Formula & Case & Theory & Remark & Result \\
\hline
gaseous Si(iPr)F3 & name: trifluoro(isopropyl)silane & G0W0@ωB97X-D3(BJ)//ωB97X-D3(BJ) & - & BE of occupied level 1 (levels counted from the highest, degeneracies grouped) 11.7 eV; BE of occupied level 2 (levels counted from the highest, degeneracies grouped) 13.0 eV; BE of occupied level 3 (levels counted from the highest, degeneracies grouped) 14.3 eV; BE of occupied level 4 (levels counted from the highest, degeneracies grouped) 14.7 eV; BE of occupied level 5 (levels counted from the highest, degeneracies grouped) 15.6 eV; BE of occupied level 6 (levels counted from the highest, degeneracies grouped) 15.6 eV \\
gaseous HfCp2 & name: bis(cyclopentadienyl)hafnium & G0W0@ωB97X-D3(BJ)//ωB97X-D3(BJ) & not checked against measurements; a ground state's spin is unsure & BE of occupied level 1 (levels counted from the highest, degeneracies grouped) 5.3 eV; BE of occupied level 2 (levels counted from the highest, degeneracies grouped) 5.5 eV; BE of occupied level 3 (levels counted from the highest, degeneracies grouped) 8.5 eV; BE of occupied level 4 (levels counted from the highest, degeneracies grouped) 8.8 eV; BE of occupied level 5 (levels counted from the highest, degeneracies grouped) 9.0 eV; BE of occupied level 6 (levels counted from the highest, degeneracies grouped) 9.3 eV \\
gaseous AlMe2(dmae) & name: (2-dimethylaminoethoxo)dimethylaluminium & G0W0@ωB97X-D3(BJ)//ωB97X-D3(BJ) & - & BE of occupied level 1 (levels counted from the highest, degeneracies grouped) 9.0 eV \\
gaseous Sn(OH)(dmap) & name: (1-dimethylamino-2-propoxo)(hydroxo)tin & G0W0@ωB97X-D3(BJ)//ωB97X-D3(BJ) & - & BE of occupied level 1 (levels counted from the highest, degeneracies grouped) 8.4 eV \\
gaseous ZnCl2(OMe2) & name: dichloro(dimethyl ether)zinc & G0W0@ωB97X-D3(BJ)//ωB97X-D3(BJ) & - & BE of occupied level 1 (levels counted from the highest, degeneracies grouped) 11.0 eV \\
gaseous SiI & name: iodosilylidyne radical & G0W0@ωB97X-D3(BJ)//ωB97X-D3(BJ) & not checked against measurements & BE of occupied level 1 (levels counted from the highest, degeneracies grouped) 7.4 eV; BE of occupied level 2 (levels counted from the highest, degeneracies grouped) 10.2 eV; BE of occupied level 3 (levels counted from the highest, degeneracies grouped) 10.6 eV; BE of occupied level 4 (levels counted from the highest, degeneracies grouped) 10.7 eV; BE of occupied level 5 (levels counted from the highest, degeneracies grouped) 14.7 eV; BE of occupied level 6 (levels counted from the highest, degeneracies grouped) 15.5 eV \\
gaseous InH3(NCMe) & name: (acetonitrile)trihydridoindium & G0W0@ωB97X-D3(BJ)//ωB97X-D3(BJ) & - & BE of occupied level 1 (levels counted from the highest, degeneracies grouped) 9.6 eV \\
gaseous InF & name: indium monofluoride & G0W0@ωB97X-D3(BJ)//ωB97X-D3(BJ) & - & BE of occupied level 1 (levels counted from the highest, degeneracies grouped) 10.0 eV \\
gaseous ReI2 & name: rhenium diiodide & G0W0@ωB97X-D3(BJ)//ωB97X-D3(BJ) & not checked against measurements & BE of occupied level 1 (levels counted from the highest, degeneracies grouped) 8.7 eV; BE of occupied level 2 (levels counted from the highest, degeneracies grouped) 9.8 eV; BE of occupied level 3 (levels counted from the highest, degeneracies grouped) 10.2 eV; BE of occupied level 4 (levels counted from the highest, degeneracies grouped) 10.3 eV; BE of occupied level 5 (levels counted from the highest, degeneracies grouped) 10.5 eV; BE of occupied level 6 (levels counted from the highest, degeneracies grouped) 10.7 eV \\
gaseous GeHF2 & name: difluorogermyl radical & G0W0@ωB97X-D3(BJ)//ωB97X-D3(BJ) & not checked against measurements & BE of occupied level 1 (levels counted from the highest, degeneracies grouped) 10.4 eV; BE of occupied level 2 (levels counted from the highest, degeneracies grouped) 13.9 eV; BE of occupied level 3 (levels counted from the highest, degeneracies grouped) 14.5 eV; BE of occupied level 4 (levels counted from the highest, degeneracies grouped) 14.8 eV; BE of occupied level 5 (levels counted from the highest, degeneracies grouped) 15.2 eV; BE of occupied level 6 (levels counted from the highest, degeneracies grouped) 15.4 eV \\
gaseous RuMe2 & name: dimethylruthenium & G0W0@ωB97X-D3(BJ)//ωB97X-D3(BJ) & not checked against measurements & BE of occupied level 1 (levels counted from the highest, degeneracies grouped) 7.5 eV; BE of occupied level 2 (levels counted from the highest, degeneracies grouped) 7.8 eV; BE of occupied level 3 (levels counted from the highest, degeneracies grouped) 8.4 eV; BE of occupied level 4 (levels counted from the highest, degeneracies grouped) 9.2 eV; BE of occupied level 5 (levels counted from the highest, degeneracies grouped) 9.8 eV; BE of occupied level 6 (levels counted from the highest, degeneracies grouped) 10.2 eV \\
gaseous SiFClBr & name: bromochlorofluorosilyl radical & G0W0@ωB97X-D3(BJ)//ωB97X-D3(BJ) & not checked against measurements & BE of occupied level 1 (levels counted from the highest, degeneracies grouped) 9.6 eV; BE of occupied level 2 (levels counted from the highest, degeneracies grouped) 11.6 eV; BE of occupied level 3 (levels counted from the highest, degeneracies grouped) 11.9 eV; BE of occupied level 4 (levels counted from the highest, degeneracies grouped) 12.9 eV; BE of occupied level 5 (levels counted from the highest, degeneracies grouped) 13.3 eV; BE of occupied level 6 (levels counted from the highest, degeneracies grouped) 13.7 eV \\
gaseous Sb(NH2) & name: amidoantimony & G0W0@ωB97X-D3(BJ)//ωB97X-D3(BJ) & not checked against measurements; a ground state's spin is unsure & BE of occupied level 1 (levels counted from the highest, degeneracies grouped) 7.6 eV; BE of occupied level 2 (levels counted from the highest, degeneracies grouped) 8.4 eV; BE of occupied level 3 (levels counted from the highest, degeneracies grouped) 9.9 eV; BE of occupied level 4 (levels counted from the highest, degeneracies grouped) 10.8 eV; BE of occupied level 5 (levels counted from the highest, degeneracies grouped) 11.6 eV; BE of occupied level 6 (levels counted from the highest, degeneracies grouped) 12.6 eV \\
gaseous SbCl2 & name: antimony dichloride & G0W0@ωB97X-D3(BJ)//ωB97X-D3(BJ) & not checked against measurements & BE of occupied level 1 (levels counted from the highest, degeneracies grouped) 8.5 eV; BE of occupied level 2 (levels counted from the highest, degeneracies grouped) 11.1 eV; BE of occupied level 3 (levels counted from the highest, degeneracies grouped) 11.5 eV; BE of occupied level 4 (levels counted from the highest, degeneracies grouped) 11.7 eV; BE of occupied level 5 (levels counted from the highest, degeneracies grouped) 12.1 eV; BE of occupied level 6 (levels counted from the highest, degeneracies grouped) 12.3 eV \\
gaseous TiF4(C2H4) & name: (ethylene)tetrafluorotitanium & G0W0@ωB97X-D3(BJ)//ωB97X-D3(BJ) & not checked against measurements & BE of occupied level 1 (levels counted from the highest, degeneracies grouped) 11.4 eV; BE of occupied level 2 (levels counted from the highest, degeneracies grouped) 13.8 eV; BE of occupied level 3 (levels counted from the highest, degeneracies grouped) 15.0 eV; BE of occupied level 4 (levels counted from the highest, degeneracies grouped) 15.5 eV; BE of occupied level 5 (levels counted from the highest, degeneracies grouped) 15.6 eV; BE of occupied level 6 (levels counted from the highest, degeneracies grouped) 15.8 eV \\
gaseous Ta(OMe)5 & name: pentamethoxotantalum & G0W0@ωB97X-D3(BJ)//ωB97X-D3(BJ) & not checked against measurements & BE of occupied level 1 (levels counted from the highest, degeneracies grouped) 10.1 eV; BE of occupied level 2 (levels counted from the highest, degeneracies grouped) 10.4 eV; BE of occupied level 3 (levels counted from the highest, degeneracies grouped) 10.6 eV; BE of occupied level 4 (levels counted from the highest, degeneracies grouped) 11.0 eV; BE of occupied level 5 (levels counted from the highest, degeneracies grouped) 11.5 eV; BE of occupied level 6 (levels counted from the highest, degeneracies grouped) 11.7 eV \\
gaseous Zn(SH)2 & name: bis(sulfanyl)zinc & G0W0@ωB97X-D3(BJ)//ωB97X-D3(BJ) & - & BE of occupied level 1 (levels counted from the highest, degeneracies grouped) 9.9 eV \\
gaseous Ru(CO)3(N2) & name: tricarbonyl(dinitrogen)ruthenium & G0W0@ωB97X-D3(BJ)//ωB97X-D3(BJ) & not checked against measurements & BE of occupied level 1 (levels counted from the highest, degeneracies grouped) 7.8 eV; BE of occupied level 2 (levels counted from the highest, degeneracies grouped) 8.2 eV; BE of occupied level 3 (levels counted from the highest, degeneracies grouped) 8.9 eV; BE of occupied level 4 (levels counted from the highest, degeneracies grouped) 9.9 eV; BE of occupied level 5 (levels counted from the highest, degeneracies grouped) 14.3 eV; BE of occupied level 6 (levels counted from the highest, degeneracies grouped) 15.0 eV \\
gaseous SiOF(OH) & name: fluoro(hydroxo)oxosilicon & G0W0@ωB97X-D3(BJ)//ωB97X-D3(BJ) & - & BE of occupied level 1 (levels counted from the highest, degeneracies grouped) 11.8 eV; BE of occupied level 2 (levels counted from the highest, degeneracies grouped) 12.0 eV; BE of occupied level 3 (levels counted from the highest, degeneracies grouped) 13.4 eV; BE of occupied level 4 (levels counted from the highest, degeneracies grouped) 14.8 eV; BE of occupied level 5 (levels counted from the highest, degeneracies grouped) 16.0 eV; BE of occupied level 6 (levels counted from the highest, degeneracies grouped) 17.1 eV \\
gaseous CHF2OCH3 & name: difluoromethyl methyl ether & G0W0@ωB97X-D3(BJ)//ωB97X-D3(BJ) & - & BE of occupied level 1 (levels counted from the highest, degeneracies grouped) 12.1 eV; BE of occupied level 2 (levels counted from the highest, degeneracies grouped) 13.4 eV; BE of occupied level 3 (levels counted from the highest, degeneracies grouped) 14.2 eV; BE of occupied level 4 (levels counted from the highest, degeneracies grouped) 15.0 eV; BE of occupied level 5 (levels counted from the highest, degeneracies grouped) 15.4 eV; BE of occupied level 6 (levels counted from the highest, degeneracies grouped) 15.8 eV \\
gaseous Mo(CO)4(OH2) & name: aquatetracarbonylmolybdenum & G0W0@ωB97X-D3(BJ)//ωB97X-D3(BJ) & not checked against measurements & BE of occupied level 1 (levels counted from the highest, degeneracies grouped) 7.6 eV; BE of occupied level 2 (levels counted from the highest, degeneracies grouped) 7.8 eV; BE of occupied level 3 (levels counted from the highest, degeneracies grouped) 13.3 eV; BE of occupied level 4 (levels counted from the highest, degeneracies grouped) 13.7 eV; BE of occupied level 5 (levels counted from the highest, degeneracies grouped) 14.0 eV; BE of occupied level 6 (levels counted from the highest, degeneracies grouped) 14.4 eV \\
gaseous AlCl3(C2H4) & name: trichloro(ethylene)aluminium & G0W0@ωB97X-D3(BJ)//ωB97X-D3(BJ) & - & BE of occupied level 1 (levels counted from the highest, degeneracies grouped) 11.5 eV \\
gaseous Hf(OH)2 & name: dihydroxohafnium & G0W0@ωB97X-D3(BJ)//ωB97X-D3(BJ) & not checked against measurements & BE of occupied level 1 (levels counted from the highest, degeneracies grouped) 6.8 eV; BE of occupied level 2 (levels counted from the highest, degeneracies grouped) 12.0 eV; BE of occupied level 3 (levels counted from the highest, degeneracies grouped) 12.6 eV; BE of occupied level 4 (levels counted from the highest, degeneracies grouped) 16.2 eV; BE of occupied level 5 (levels counted from the highest, degeneracies grouped) 17.9 eV; BE of occupied level 6 (levels counted from the highest, degeneracies grouped) 30.2 eV \\
gaseous MoO2(NH2)2 & name: diamidodioxomolybdenum & G0W0@ωB97X-D3(BJ)//ωB97X-D3(BJ) & not checked against measurements & BE of occupied level 1 (levels counted from the highest, degeneracies grouped) 9.9 eV; BE of occupied level 2 (levels counted from the highest, degeneracies grouped) 10.9 eV; BE of occupied level 3 (levels counted from the highest, degeneracies grouped) 11.1 eV; BE of occupied level 4 (levels counted from the highest, degeneracies grouped) 11.9 eV; BE of occupied level 5 (levels counted from the highest, degeneracies grouped) 12.8 eV; BE of occupied level 6 (levels counted from the highest, degeneracies grouped) 13.1 eV \\
gaseous NiOBr & name: bromooxonickel & G0W0@ωB97X-D3(BJ)//ωB97X-D3(BJ) & not checked against measurements & BE of occupied level 1 (levels counted from the highest, degeneracies grouped) 10.6 eV; BE of occupied level 2 (levels counted from the highest, degeneracies grouped) 10.7 eV; BE of occupied level 3 (levels counted from the highest, degeneracies grouped) 10.8 eV; BE of occupied level 4 (levels counted from the highest, degeneracies grouped) 11.9 eV; BE of occupied level 5 (levels counted from the highest, degeneracies grouped) 11.9 eV; BE of occupied level 6 (levels counted from the highest, degeneracies grouped) 12.0 eV \\
gaseous AlCl(NEt2) & name: chloro(diethylamido)aluminium & G0W0@ωB97X-D3(BJ)//ωB97X-D3(BJ) & not checked against measurements & BE of occupied level 1 (levels counted from the highest, degeneracies grouped) 8.2 eV; BE of occupied level 2 (levels counted from the highest, degeneracies grouped) 8.7 eV; BE of occupied level 3 (levels counted from the highest, degeneracies grouped) 11.6 eV; BE of occupied level 4 (levels counted from the highest, degeneracies grouped) 11.8 eV; BE of occupied level 5 (levels counted from the highest, degeneracies grouped) 11.8 eV; BE of occupied level 6 (levels counted from the highest, degeneracies grouped) 12.0 eV \\
gaseous SiH2FI & name: fluoroiodosilane & G0W0@ωB97X-D3(BJ)//ωB97X-D3(BJ) & - & BE of occupied level 1 (levels counted from the highest, degeneracies grouped) 10.4 eV; BE of occupied level 2 (levels counted from the highest, degeneracies grouped) 12.2 eV; BE of occupied level 3 (levels counted from the highest, degeneracies grouped) 13.4 eV; BE of occupied level 4 (levels counted from the highest, degeneracies grouped) 16.1 eV; BE of occupied level 5 (levels counted from the highest, degeneracies grouped) 16.5 eV; BE of occupied level 6 (levels counted from the highest, degeneracies grouped) 16.5 eV \\
gaseous VCl4 & name: vanadium tetrachloride & G0W0@ωB97X-D3(BJ)//ωB97X-D3(BJ) & not checked against measurements & BE of occupied level 1 (levels counted from the highest, degeneracies grouped) 9.9 eV; BE of occupied level 2 (levels counted from the highest, degeneracies grouped) 11.9 eV; BE of occupied level 3 (levels counted from the highest, degeneracies grouped) 13.1 eV; BE of occupied level 4 (levels counted from the highest, degeneracies grouped) 13.2 eV; BE of occupied level 5 (levels counted from the highest, degeneracies grouped) 13.5 eV; BE of occupied level 6 (levels counted from the highest, degeneracies grouped) 13.7 eV \\
gaseous TiCl3(OiPr) & name: trichloro(isopropoxo)titanium & G0W0@ωB97X-D3(BJ)//ωB97X-D3(BJ) & not checked against measurements & BE of occupied level 1 (levels counted from the highest, degeneracies grouped) 11.3 eV; BE of occupied level 2 (levels counted from the highest, degeneracies grouped) 11.3 eV; BE of occupied level 3 (levels counted from the highest, degeneracies grouped) 12.2 eV; BE of occupied level 4 (levels counted from the highest, degeneracies grouped) 12.3 eV; BE of occupied level 5 (levels counted from the highest, degeneracies grouped) 12.6 eV; BE of occupied level 6 (levels counted from the highest, degeneracies grouped) 12.6 eV \\
gaseous Zr(GeH3)Cl3 & name: trichloro(germyl)zirconium & G0W0@ωB97X-D3(BJ)//ωB97X-D3(BJ) & not checked against measurements & BE of occupied level 1 (levels counted from the highest, degeneracies grouped) 9.6 eV; BE of occupied level 2 (levels counted from the highest, degeneracies grouped) 12.0 eV; BE of occupied level 3 (levels counted from the highest, degeneracies grouped) 12.2 eV; BE of occupied level 4 (levels counted from the highest, degeneracies grouped) 12.6 eV; BE of occupied level 5 (levels counted from the highest, degeneracies grouped) 12.9 eV; BE of occupied level 6 (levels counted from the highest, degeneracies grouped) 13.5 eV \\
gaseous C2F5Br & name: bromopentafluoroethane & G0W0@ωB97X-D3(BJ)//ωB97X-D3(BJ) & - & BE of occupied level 1 (levels counted from the highest, degeneracies grouped) 11.9 eV; BE of occupied level 2 (levels counted from the highest, degeneracies grouped) 13.6 eV; BE of occupied level 3 (levels counted from the highest, degeneracies grouped) 15.6 eV; BE of occupied level 4 (levels counted from the highest, degeneracies grouped) 16.1 eV; BE of occupied level 5 (levels counted from the highest, degeneracies grouped) 16.6 eV; BE of occupied level 6 (levels counted from the highest, degeneracies grouped) 17.1 eV \\
gaseous Mo(MeCp)(CO)2(NO) & name: dicarbonyl(methylcyclopentadienyl)(nitrosyl)molybdenum & G0W0@ωB97X-D3(BJ)//ωB97X-D3(BJ) & not checked against measurements & BE of occupied level 1 (levels counted from the highest, degeneracies grouped) 7.7 eV; BE of occupied level 2 (levels counted from the highest, degeneracies grouped) 8.1 eV; BE of occupied level 3 (levels counted from the highest, degeneracies grouped) 8.4 eV; BE of occupied level 4 (levels counted from the highest, degeneracies grouped) 9.7 eV; BE of occupied level 5 (levels counted from the highest, degeneracies grouped) 13.2 eV; BE of occupied level 6 (levels counted from the highest, degeneracies grouped) 14.0 eV \\